Simulation summary

Crystal & Case & Method & Remark & Result \\
\hline
GeSe$_{2}$ with an amorphous structure & reaction Ge-Se + HBr → Ge-Br + H-Se of one molecule with one Ge-Se bond, at the top of the reaction barrier for one typical 2.65 Å bond, first shell of the attacked Ge: 3 Se, of the leaving Se: 3 Ge at 97° and 105° to the bond & r2SCAN+rVV10 & a learned potential made the glass; the attacked bond doesn't fully break & imaginary frequency ν‡ with the rest of the glass network frozen 109 cm⁻¹; distance of the departing selenium atom from the attacked germanium atom 2.97 Å; Ge···Br separation of the attacked centre and the guest molecule's Br 2.91 Å; Br(molecule)–H(transferred) distance 1.46 Å; d(Se_leaving–H_transferred) 2.67 Å \\
La$_{2}$Si$_{2}$O$_{7}$ with an amorphous structure & reaction La-O + NH3 → La-NH2 + H-O of one molecule with one La-O bond, saddle-point configuration, typical La–O bond 2.64 Å, attacked La with 8 O, leaving O bonded to 1 Si and 3 La, angles to the bond 94°, 98° and 113° & r2SCAN+rVV10 & a learned potential made the glass; other bonds change too; the attacked bond doesn't fully break; a higher saddle may lie on the way & imaginary frequency ν‡ with the rest of the glass network frozen 200 cm⁻¹; distance of the departing oxygen atom from the attacked lanthanum atom 2.77 Å; La···N separation of the attacked centre and the guest molecule's N 2.50 Å; N(molecule)–H(transferred) distance 2.15 Å; d(O_leaving–H_transferred) 0.98 Å \\
GeO$_{2}$ with an amorphous structure & reaction Ge-O + NH3 → Ge-NH2 + H-O of one molecule with one Ge-O bond, at the transition state, at one 1.76 Å Ge–O bond picked for a low product, with the attacked Ge bonded to 4 O, and the leaving O to 2 Ge at 142° to the bond & r2SCAN+rVV10 & a learned potential made the glass & imaginary frequency ν‡ with the rest of the glass network frozen 87 cm⁻¹; distance of the departing oxygen atom from the attacked germanium atom 2.47 Å; Ge···N separation of the attacked centre and the guest molecule's N 1.92 Å; N(molecule)–H(transferred) distance 1.08 Å; d(O_leaving–H_transferred) 1.53 Å \\
amorphous Si4O5N2 & reaction Si-N + H2 → Si-H + H-N of one molecule with one Si-N bond, at one 1.71 Å bond picked as typical, with the attacked Si bonded to 1 O and 3 N, and the leaving N to 3 Si at angles of 113° and 119° to the bond, at the transition state & r2SCAN+rVV10 & a learned potential made the glass; the attacked bond doesn't fully break & imaginary frequency ν‡ with the rest of the glass network frozen 1370 cm⁻¹; distance of the departing nitrogen atom from the attacked silicon atom 1.86 Å; distance of the molecule's attacking hydrogen atom from the attacked silicon atom 1.67 Å; H(attacking)–H(transferred) distance 1.15 Å; d(N_leaving–H_transferred) 1.22 Å \\
non-crystalline silicon oxycarbide containing 9 atom % C but no H (simulation cell Si$_{42}$C$_{10}$O$_{64}$) & reaction Si-O + CH3OH → Si-OCH3 + H-O of one molecule with one Si-O bond, in the transition-state structure for one 1.67 Å bond of the attacked SiO4 unit, selected for a low-energy TS, the leaving O bridging 2 Si at an angle of 158° & r2SCAN+rVV10 & the glass is a bond-switching model & imaginary frequency ν‡ with the rest of the glass network frozen 99 cm⁻¹; distance of the departing oxygen atom from the attacked silicon atom 2.15 Å; Si···O separation of the attacked centre and the guest molecule's O 1.77 Å; O(molecule)–H(transferred) distance 1.03 Å; d(O_leaving–H_transferred) 1.50 Å \\
Si$_{2}$N$_{2}$O with an amorphous structure & reaction Si-N + CH3OH → Si-OCH3 + H-N of one molecule with one Si-N bond, at one 1.72 Å bond picked for a low transition state, with the attacked Si bonded to 1 O and 3 N, and the leaving N to 3 Si at angles of 87° and 122° to the bond, at the transition state & r2SCAN+rVV10 & a learned potential made the glass; the attacked bond doesn't fully break & imaginary frequency ν‡ with the rest of the glass network frozen 1025 cm⁻¹; distance of the departing nitrogen atom from the attacked silicon atom 1.83 Å; Si···O separation of the attacked centre and the guest molecule's O 1.89 Å; O(molecule)–H(transferred) distance 1.24 Å; d(N_leaving–H_transferred) 1.25 Å \\
GeSe with an amorphous structure & reaction Ge-Se + NH3 → Ge-NH2 + H-Se of one molecule with one Ge-Se bond, at one 2.43 Å bond picked for a low transition state, with the attacked Ge bonded to 2 Se and 2 Ge, and the leaving Se to 2 Ge at an angle of 94° to the bond, at the transition state & r2SCAN+rVV10 & a learned potential made the glass; the highest of 2 saddles & imaginary frequency ν‡ with the rest of the glass network frozen 368 cm⁻¹; distance of the departing selenium atom from the attacked germanium atom 4.07 Å; Ge···N separation of the attacked centre and the guest molecule's N 1.88 Å; N(molecule)–H(transferred) distance 1.86 Å; d(Se_leaving–H_transferred) 1.49 Å \\
amorphous fluorinated silicon oxide (SiOF) with 7 at.% fluorine (simulation cell Si$_{36}$F$_{8}$O$_{68}$) & reaction Si-F + H2S → Si-SH + HF of one molecule with one Si-F bond, at one 1.58 Å bond picked for a low transition state, with the attacked Si bonded to 1 F and 3 O, and the leaving F to 1 Si, at the transition state & r2SCAN+rVV10 & the glass is a bond-switching model & imaginary frequency ν‡ with the rest of the glass network frozen 635 cm⁻¹; distance of the departing fluorine atom from the attacked silicon atom 1.95 Å; Si···S separation of the attacked centre and the guest molecule's S 2.31 Å; S(molecule)–H(transferred) distance 1.52 Å; d(F_leaving–H_transferred) 1.28 Å \\